Simulation summary

a-InGaZnO (In:Ga:Zn = 1:3:2), Ga atom (neighbours O at 1.81, 1.84, 1.84 and 1.88 Å; nearest metal Zn at 3.08 Å), no defects, quench #7 / r2SCAN ΔSCF (remark: not checked against measurements; a learned potential made the glass) / core-level Ga 2p binding-energy shift (relative to its element's mean in the defect-free film) 0.08 eV
surface decomposition of AlClF* to AlF* + Cl* on the Al termination of RuAl(100) / optB88-vdW//rev-vdW-DF2 (remark: this method puts whole depositions too far uphill) / reaction energy (each species adsorbed separately) 0.23 eV
the Σ31 (651)[-111] symmetric tilt grain boundary in bcc W / r2SCAN / radius of the largest interstitial hole, to the nearest nucleus 2.09 Å
elementary step CH$_3$C(O)O* + * → CH$_3$CO* + O* on Ir(111) / harmonic transition-state theory on rev-vdW-DF2 (remark: this method missed its lab check on barriers) / log10 of the forward rate constant in s⁻¹ (200 °C) -1.8 / log10 of the forward rate constant in s⁻¹ (300 °C) 0.6 / log10 of the forward rate constant in s⁻¹ (400 °C) 2.4 / log10 of the backward rate constant in s⁻¹ (300 °C, per site at unit coverages) 3.5
Co (cobalt metal) (P6$_3$/mmc, hexagonal), (0001) cleavage through a layer of substitutional S on Co sites, S coverage 4.78 atoms nm⁻² or 1 per 4 primitive 1×1 cells, no net cell charge, cleavage through a 1.98 Å interlayer gap / PBEsol / traction (at a rigid opening of 2.2 Å) 4.36 GPa
silylation channel of the gas-phase SiH(CH$_3$)$_3$ + SiH$_4$ reaction leading to CH$_3$SiH(CH$_3$)SiH$_3$ + CH$_4$ / transition-state theory with Eckart tunneling on r2SCAN-D4//ωB97X-D3(BJ) (remark: not checked against measurements) / log10 of the rate constant in cm³ molecule⁻¹ s⁻¹ (100 °C, high-pressure limit) -53.4 / log10 of the rate constant in cm³ molecule⁻¹ s⁻¹ (200 °C, high-pressure limit) -44.8 / log10 of the rate constant in cm³ molecule⁻¹ s⁻¹ (300 °C, high-pressure limit) -39.2 / log10 of the rate constant in cm³ molecule⁻¹ s⁻¹ (400 °C, high-pressure limit) -35.1
Σ11 CSL symmetric tilt boundary in fcc Au (GB plane (332), rotation axis [1$\bar{1}$0]) / r2SCAN / shortest Au-Au distance 2.74 Å
the reaction SiH4* → SiH3* + H* on Ru(0001) precovered with 11.8 Si per nm², 1.02 nm² cell / rev-vdW-DF2 (remark: this method missed its lab check on clean surfaces' barriers; the surface itself rearranges; the layer rearranges into a lower form than its reference; the layer has a lower arrangement that the search missed) / reverse activation barrier from the separately adsorbed products 1.73 eV
CH$_2$CCHCCH_ads on molybdenum (111) / detailed balance with unit sticking on optB88-vdW//rev-vdW-DF2 (remark: the same calculation in rev-vdW-DF2 missed its lab check on binding energies) / log10 of the desorption rate constant in s⁻¹ (200 °C) -32.7 / log10 of the desorption rate constant in s⁻¹ (300 °C) -23.4 / log10 of the desorption rate constant in s⁻¹ (400 °C) -17.0
WC (tungsten monocarbide) (P$\bar{6}$m2, hexagonal), WC-type crystal, [1$\bar{1}$00] shear loading on (0001), cell otherwise free to relax / r2SCAN (remark: not checked against measurements) / engineering shear strain at the peak stress 15.6 %
gaseous Mo(C4H6)(CO), name: (butadiene)(carbonyl)molybdenum / r2SCAN-D4//ωB97X-D3(BJ) (remark: not checked against measurements) / vertical ionization energy 6.82 eV / vertical electron affinity 0.82 eV
SiBr$_2$(ads) → SiBr(ads) + Br(ads) on Si-terminated tetragonal MoSi$_2$(112) / r2SCAN+rVV10//rev-vdW-DF2 (remark: the same calculation in rev-vdW-DF2 missed its lab check) / activation barrier from the adsorbed reactant 0.21 eV / energy of the transition state relative to the gas-phase reactant -2.36 eV
missing O atom near the interface of amorphous Al$_2$O$_3$ with amorphous In$_3$GaZn$_2$O$_8$, 1.3 Å into the amorphous Al2O3 from interface 1, total charge +1, reaction: H in the O vacancy → the vacancy + H on a nearby anion / HSE06 + transition-state theory with a kT/h prefactor (remark: one path at one site in one model; an end point may not be fully relaxed; the reactants have a lower arrangement; not checked against measurements) / log10 of the zero-point-corrected forward rate per second (at 125 °C) -4.5 / log10 of the zero-point-corrected forward rate per second (at 400 °C) 2.9
otherwise H-covered Si(001)-2×1, reaction SiH2Cl2(g) → SiH2Cl* + Cl* (dissociative adsorption) at neighbouring atoms of two dimers in one row (bare Ge and bare Ge), 2.36 nm² cell / rev-vdW-DF2//r2SCAN+rVV10 (remark: not checked against measurements) / adsorption energy before reaction (negative if bound) -0.59 eV / reaction energy (from the separated reactants to the product) -1.71 eV
amorphous InGaZnO4, O atom (bonded to 1 In, 1 Ga and 1 Zn; 2.83 Å from the defect) at an O vacancy holding one H (charge +1; as H on metal; the missing O was bonded to 2 In, 1 Ga and 1 Zn; nearest metals Ga at 1.7 Å, In at 2.4 Å, Zn at 2.6 Å, In at 2.8 Å and Zn at 3.2 Å) / LAK on r2SCAN geometries (remark: such values missed their lab check; a learned potential made the glass) / quadrupole coupling C_Q of ¹⁷O 4.68 MHz
vacancy-compensated antipolar Pbca-ZrO$_2$ (6.25 cation% Y, 3.12 cation% Ge, 1.56% of O sites vacant), cell and ions relaxed to zero stress, single Zr$_{29}$Y$_2$GeO$_{63}$ SQS cell / r2SCAN (remark: not checked against measurements) / shortest edge of the pseudocubic cell 5.067 Å / middle edge of the pseudocubic cell 5.097 Å / longest edge of the pseudocubic cell 5.273 Å